First-principles data

DFT (r2SCAN) gives TiSi2O6 (C2/c, monoclinic) an elastic stiffness constant C11 of 199 GPa, an elastic stiffness constant C12 of 70.8 GPa, an elastic stiffness constant C13 of 54.5 GPa, an elastic stiffness constant C22 of 202 GPa, an elastic stiffness constant C23 of 74.8 GPa and an elastic stiffness constant C33 of 229 GPa.